Computed values

Within DFT-r2SCAN, 4H-SiC (P63mc) with Sn on 6.25% of the C sites (3.0×10²¹ cm⁻³) (periodic array of neutral dopants, site beside 4 Si (hexagonal), at the undoped r2SCAN lattice, site symmetry 3m, no spin-orbit coupling) (remark: not checked against measurements; another form is close in energy, and other methods may prefer it; the doped cell is a semimetal) is found to have a theoretical mean energy of the second-lowest Sn p level in the gap (above the valence band edge) of 2.52 eV, a theoretical bottom of the second-lowest Sn p level in the gap (above the valence band edge) of 2.34 eV, a theoretical top of the second-lowest Sn p level in the gap (above the valence band edge) of 3.04 eV, a filling of the second-lowest Sn p level in the gap of 14 % and a share on Sn of the second-lowest Sn p level in the gap of 36 %.